When the reaction Zr* + 4 F* + 4 CF3COOH(g) → Zr vacancy + Zr(CF3COO)4(g) + 4 HF(g) at a top Zr atom (originally bonded to 6 F; already out on the surface, 6.4 Å from its lattice site) on fluorinated monoclinic ZrO$_2$(-111) surface at a F coverage of 18.0 nm⁻² (reconstructed surface, 1.33 nm² cell) is calculated with HSE06-D3(BJ)//r2SCAN+rVV10 (remark: r2SCAN+rVV10 missed its lab check on which materials etch; the surface has many rebuilt forms, and lower ones may exist; the surface is metastable, as it has a lower form), the overall reaction energy per atom removed is 3.35 eV.

We ran RPBE//r2SCAN+rVV10 on the reaction Al* + 3 F* + Hdmae(g) → Al vacancy + AlF2(dmae)(g) + HF(g) (dmae = 2-dimethylaminoethoxide) at a top Al atom (originally bonded to 6 F) on (01-12) surface of α-AlF$_3$ at its hexacoordinate site (surface area of 1.92 nm² per cell) (remark: r2SCAN+rVV10 missed its lab check on which materials etch) and found that its overall reaction energy per atom removed is 2.80 eV.